1. amorphous In-Ga-Zn oxide (In:Ga:Zn = 1:1:4), O atom (bonded to 4 Zn; 2.86 Å from the defect) at an O vacancy holding one H (charge -1; as H on metal; the missing O was bonded to 1 In, 1 Ga and 2 Zn; nearest metals Zn at 1.6 Å, In at 1.6 Å, Zn at 2.1 Å, Zn at 2.4 Å and Ga at 2.9 Å): r2SCAN (remark: such values missed their lab check; a learned potential made the glass; it may ionize in a larger cell; metals trap two of the electrons, and in HSE06 such forms are almost never as stable as charge +1) ¹⁷O C_Q -2.54 MHz, asymmetry parameter η of the electric field gradient tensor 0.62
2. neutral H atom interacting with a neutral Re atom in vacuum, head-on impact, CM-frame energies, lowest electronic state obtained: scalar-relativistic Hartree-Fock (remark: not checked against measurements; lacks spin-orbit coupling, which matters here) distance of closest approach at 1 eV 1.295 Å, distance of closest approach at 3 eV 1.179 Å, distance of closest approach at 10 eV 0.985 Å, distance of closest approach at 30 eV 0.773 Å, distance of closest approach at 100 eV 0.549 Å
3. monoclinic (P21/c) ZrO2 with Gd on 12.5% of the cation sites and compensating vacancies on 3.12% of the O sites, clamped to the polar phase's (111) plane at +2% biaxial strain, in its own lowest orientation, one quasi-random Zr28Gd4O62 cell: r2SCAN (remark: not checked against measurements) direction-averaged clamped-strain static permittivity 21.2, clamped out-of-plane static dielectric constant, long axis tilted ~55° and 2-fold axis ~55° from the film normal, the normal lying within the obtuse angle 21.5, one third of the trace of the optical dielectric tensor 4.83, smallest eigenvalue of the static εr tensor at zero strain change 18.2, intermediate principal static dielectric constant at constant strain 21.9, greatest principal value of the static relative permittivity tensor at zero strain change 23.5
4. gaseous CrOF3⁻, triplet, anion of: trifluorooxochromium: ωB97X-D3(BJ) stockholder (Hirshfeld) charge on Cr 0.62 e, stockholder (Hirshfeld) charge on O -0.46 e, Hirshfeld net atomic charge on each fluorine -0.39 e, Hirshfeld spin population on the Cr atom 1.87, Hirshfeld spin population on the O atom -0.05, Hirshfeld Nα − Nβ for each F atom 0.06
5. gas-phase reaction Pd(hfac)2 + H2O → Pd(OH)(hfac) + Hhfac, hfac: hexafluoroacetylacetonato: r2SCAN-D4//PBE0-D3(BJ) (remark: not checked against measurements) ΔH_rxn at 298 K 192.9 kJ/mol
6. wurtzite AlN with Ca on 8.33% of the cation sites and Si on 8.33% of the cation sites, (0001) film at +1% biaxial strain, one quasi-random Al40Ca4Si4N48 cell, uniform polarization reversal through the layered hexagonal structure: HSE06 on r2SCAN+rVV10 geometries (remark: not checked against measurements) barrier height for polarization switching 389.1 meV per formula unit
7. Ir(111) slab with a p(2×2) array of O adatoms in threefold fcc positions (¼ monolayer), N atom (bonded to 3 Ir of the surface) of adsorbed atomic N, adsorbed at a surface density of 0.98 × 10¹⁴ per cm²: r2SCAN on r2SCAN+rVV10 geometries ground-state partial charge on N from Bader analysis -0.66 e, N Bader charge (core-hole state, incl. hole charge) -0.79 e, screening electrons gained by the adsorbate with the core hole (Bader count, which overstates charge transfer) 1.13
8. a-GaZnO (Ga:Zn = 1:1), O atom (bonded to 2 Ga and 1 Zn; 3.11 Å from the defect) at interstitial H (charge +1; as a hydroxyl; nearest metals Ga at 2.3 Å, Zn at 2.3 Å, Ga at 2.4 Å, Ga at 2.6 Å and Zn at 2.8 Å): LAK on r2SCAN geometries (remark: such values missed their lab check; a learned potential made the glass) ¹⁷O C_Q 4.26 MHz
9. N₂ adsorbed on δ-Ni₂Si(100) (b < a < c setting) with Ni termination: optB88-vdW//rev-vdW-DF2 (remark: the same calculation in rev-vdW-DF2 missed its lab check on binding energies) harmonic Gibbs free energy of adsorption at 10 Pa and 200 °C 0.20 eV, harmonic Gibbs free energy of adsorption at 10 Pa and 300 °C 0.41 eV, harmonic Gibbs free energy of adsorption at 10 Pa and 400 °C 0.63 eV
10. w-aluminum nitride, silicon at the nitrogen position, charge 0, spin 1/2, about C1 symmetry, nucleus: Al with 3 N at 1.85 to 1.89 Å and 1 Si at 2.26 Å, 2.26 Å from the atom with the most spin: HSE06 (remark: the isotropic part lacks core polarization) principal ²⁷Al hyperfine coupling of smallest magnitude 74.9 MHz, intermediate-magnitude principal value of the ²⁷Al hyperfine tensor 76.2 MHz, aluminum-27 A-tensor principal value with the largest magnitude 125 MHz
11. the reaction MoI3* → MoI2* + I* on Mo(321): RPBE//rev-vdW-DF2 (remark: this method puts whole depositions too far uphill; a bond is so stretched that an adsorbate may be little more than its pieces) reaction energy E_rxn, non-interacting separate adsorbates -0.25 eV
12. cobalt disilicide [Fm3̄m, no. 225], vanadium at the cobalt position: PBEsol + defect scattering theory (remark: not checked against measurements) residual resistivity increase per at.% of defects, dilute limit 25.4 μΩ cm per at.%
13. IGZO [P2/m, no. 10], rhodium at the gallium position, Ga and Zn ordered in rows, charge +1, spin 1/2, about Cs symmetry, nucleus: Ga with 4 O at 1.88 to 1.91 Å, 3.15 Å from the atom with the most spin: r2SCAN on HSE06 geometries (remark: the sign means little, as η is near 1) ⁶⁹Ga quadrupole coupling constant 8.09 MHz
14. reaction (MeCp)* + O* → cyclo[C(CH2)CHCHCHCH]* + OH* on Rh(111): harmonic transition-state theory on r2SCAN+rVV10//rev-vdW-DF2 (remark: the same calculation in rev-vdW-DF2 missed its lab check on barriers; the barrier may be too low, as DFT didn't follow the whole path; the slab's lower magnetic state isn't used) log10 of the forward rate constant in s⁻¹ at 200 °C, per site at unit coverages 1.6, log10 of the forward rate constant in s⁻¹ at 300 °C, per site at unit coverages 3.6, log10 of the forward rate constant in s⁻¹ at 400 °C, per site at unit coverages 4.9, log₁₀(k_−1/s⁻¹), reverse step, per site with θ = 1 for each reacting adsorbate, T = 300 °C 1.4
15. interstitial H near the interface of amorphous Al2O3 on amorphous InGaZn4O7, 1.1 Å into the amorphous Al2O3 from interface 1, bonded to 1 O at charge +1, bonded to 1 Ga + 1 Zn at charge -1: r2SCAN (remark: one site in one model; one charge is only metastable; its depth differs with its charge; the same calculation in HSE06 missed its lab check) thermodynamic transition level ε(+1/-1) relative to the valence band maximum of amorphous InGaZn₄O₇ 2.68 eV
16. reaction Ru(C6H6)(chd)* → Ru(cyclo[CCHCHCHCHCH])(chd)* + H* on Al-terminated RuAl(100), chd: 1,3-cyclohexadiene: harmonic transition-state theory on RPBE//rev-vdW-DF2 (remark: the barrier may be too low, as DFT didn't follow the whole path; the reactant is unbound in this method, so this means little) log₁₀ of the forward rate constant kf (s⁻¹) at 200 °C 1.1, log₁₀ of the forward rate constant kf (s⁻¹) at 300 °C 3.0, log₁₀ of the forward rate constant kf (s⁻¹) at 400 °C 4.4